| Formula | Symmetry | Case | Method | Remark | Surface formation energy [J/m2] |
|---|---|---|---|---|---|
| Nb2MoGa2(100) | P4/mbm, #127 | 6.7 Å thick film | SevenNet-0 (machine-learned potential) | - | 2.24 |
| BaCuSn2 | Cmcm | (001) surface, 4.6 Å film | LDA | doubtful: it includes the strain energy of another functional's geometry | 0.83 |
| VMo | Fd-3m | (111) surface, 10.5 Å film | r²SCAN | - | 3.30 |
| V3B2(101) | P4/mbm, #127 | 6.6 Å thick film | GGA-PBEsol | - | 4.19 |
| Ti3Ta(100) | Imm2, #44 | 5.6 Å thick film | GGA-PBEsol | - | 2.22 |
| Ba3SiI2(010) | Fddd, #70 | 6.9 Å thick film | PET-OMAD-S (machine-learned potential) | - | 0.23 |
| MnPtCuAl(110) | F-43m, #216 | 6.4 Å thick film | r²SCAN | - | 1.48 |
| Si3CSn2(010) | Cm, #8 | 7.7 Å thick film | r²SCAN+SOC | - | 1.16 |
| BiInS3(001) | Pnma, #62 | 19.5 Å thick film | WC | doubtful: it includes the strain energy of another functional's geometry | 0.12 |
| ordered InSe0.5S0.5(100) | Pmn2_1, #31 | 10.1 Å thick film | MACE-MPA-0 (machine-learned potential) | - | 0.45 |
| RaZnPF | P4/nmm | (100) surface, 8.3 Å film | HSE | - | 0.57 |
| TaW2Mo2(10-11) | R-3m, #166 | 11.2 Å thick film | r²SCAN+SOC | - | 3.85 |